First-principles data

the formation of Hf(SiHCl$_{2}$)Cl$_{3}$ from HfCl$_{4}$ and SiHCl via gas-phase insertion was studied in ωB97X-D3(BJ) (remark: the bond is only partly broken in the product), where its Hf-Cl distance (broken bond, in the product) equals 2.66 Å, its Hf-Cl Mayer bond order (broken bond, in the product) equals 0.42, its Hf-Si distance (new bond in the product) equals 2.65 Å, its Hf-Si Mayer bond order (new bond in the product) equals 0.78, its Si-Cl distance (new bond in the product) equals 2.19 Å and its Si-Cl Mayer bond order (new bond in the product) equals 0.85.